Computed values

[DFT-HSE06] zinc-blende silicon carbide, substitutional Rh on the Si site, 3C polytype, charge 0, spin 1/2, about C3v symmetry, nucleus: Rh with 4 C at 1.99 to 2.03 Å, part of the defect and with the most spin (remark: transition-metal guests' couplings missed their lab check; the orbital term is left out, and may be large): smallest-magnitude principal value of the ¹⁰³Rh hyperfine tensor = -25.8 MHz, middle-magnitude eigenvalue of the ¹⁰³Rh hyperfine tensor A = 40.0 MHz, largest-magnitude principal value of the ¹⁰³Rh hyperfine tensor = 40.0 MHz, core-polarisation contribution to the isotropic ¹⁰³Rh hyperfine constant = 5.99 MHz